First-principles data

According to DFT-HSE06, Al1 Ir1 O4(100) surface (Cmmm) (d_slab = 12.4 Å) has a work function Φ of 7.90 eV. At the vdW-DF3-opt2 level, Mo4 Pt1 Ta5(110) surface (P4/mmm) (d_slab = 9.1 Å) shows a work function Φ of 4.82 eV. According to MS-PBEl, a (110) film of TaAuAg (about 8 Å thick) has a work function Φ of 4.36 eV. According to DFT-HSE06, Cu1 Ni1 P2 Sr1(100) surface (I-4m2) (d_slab = 8.0 Å) has a work function Φ of 3.51 eV.